We ran DFT-r2SCAN on Ba3Ga2Ge2 (Immm) (remark: without LO-TO splitting) and found that its highest zone-center phonon frequency is 236 cm-1.
When Zn$_2$Co$_2$AgAu$_2$ (C2/m) is calculated with DFT-HSE06 (remark: doubtful: it relaxed to a cell whose proportions differ from the given one's by over 8%), the calculated band gap is 0.00 eV.